Calculated properties

Calculations on a Si atom (bonded to 3 O at 1.61 to 1.62 Å and 1 Si at 2.32 Å; 1.4 Å from the defect's centre; 5.1 Å into the amorphous SiO2 from the interface) at an O vacancy (charge 0; 5.3 Å into the amorphous SiO2 from the interface) in a stack of SiO2/Si(001) stack with HSE06 ΔSCF (remark: atoms' shifts narrowly missed their lab check; one small model of the interface; the frozen core made Si's shifts 12% too large in test molecules) yield an EB(Si 2p, with defect) − EB(Si 2p, same atom without defect) of -0.73 eV.